Simulation summary

| Crystal | Space group | System | experiment | Functional | Result |
|---|---|---|---|---|---|
| monoclinic ordered Hg0.5Cd0.5S2 | P21/c, no. 14 | carriers: holes, per-atom: 0.1 | - | r2SCAN | r2SCAN superconducting transition temperature at a doping of 0.1 holes per atom 0.5 K; r2SCAN superconducting transition temperature from anisotropic theory with 0.1 holes per atom 0.7 K; λ (r2SCAN, 0.1 holes/atom) 0.39; logarithmic average frequency of the Eliashberg function α²F(ω) from r2SCAN with 0.1 doped holes per atom 16.2 meV |
| Zn3Sn2P4Te | I-4m2 | - | - | r²SCAN+rVV10 | K_0 71 GPa |
| Sc3In5O12 | R-3 | temperature: 300 | - | r2SCAN | largest principal value of the r2SCAN BTE lattice thermal conductivity tensor at 300 K 8.78 W/(m·K); average lattice thermal conductivity κ_L at 300 K without isotope scattering (Boltzmann transport equation, r2SCAN) 8.68 W/(m·K); relative weight of four-phonon processes in the scattering of heat-conducting phonons at 300 K (r2SCAN Boltzmann transport) 2.6 %; mean free path above which phonons carry half of the heat at 300 K (Boltzmann transport, r²SCAN) 110.4 nm; κ_L along a at 300 K (BTE, r2SCAN) 8.63 W/(m·K); b-axis lattice thermal conductivity at 300 K from the Boltzmann transport equation with r2SCAN 8.63 W/(m·K) |
| WTeSe | P63mc | - | - | HSE06 | calculated minimum direct band gap 1.71 eV |
| tetragonal CaSO4 | I41/amd, no. 141 | - | CaSO4 (anhydrite, Cmcm): formation enthalpy = -342.4 kcal/mol (298 K) | r2SCAN | ΔH_f -2.38 eV per atom |
| tetragonal La2GeS | I41/amd, no. 141 | - | - | r2SCAN | volume 28.4 A^3/atom |
| Ba3CdCo2O6 | Pnma | - | - | Boltzmann equation in r²SCAN+U | relative contribution of phonon coherences to the lattice thermal conductivity at 300 K (BTE, r2SCAN+U) 28.00 %; average phonon linewidth-to-frequency ratio at 300 K from the Boltzmann transport equation with r2SCAN+U 5.40 % |
| orthorhombic Be12SiB6 | Pmm2, no. 25 | - | - | r2SCAN | crystal density 2.22 g/cm^3; formation energy ΔE_cp relative to the most competing phases 45 meV per atom; E_coh 4.61 eV per atom; DOS(E_F) 0.12 per eV per atom |
| (110)-oriented cubic Ni2ZrAl surface | Fm-3m, no. 225 | spin-restricted | - | r2SCAN | specific surface energy 1.76 J/m^2 |
| tetragonal SrCaNi2H6 | P4/nmm, no. 129 | - | - | r²SCAN, for the best-conducting or the mean polarisation | lowest plasmon energy for the electric field along the most conductive direction or averaged over directions 1.85 eV |
| orthorhombic AgScV2Te4 | Pmna, no. 53 | - | - | r2SCAN | crystal density 6.40 g/cm^3; formation energy ΔE_cp relative to the most competing phases 48 meV per atom; E_coh 3.91 eV per atom |
| Pd4Pt16As5Se11 | P1 | (001) surface | - | r2SCAN | specific surface energy 0.80 J/m^2 |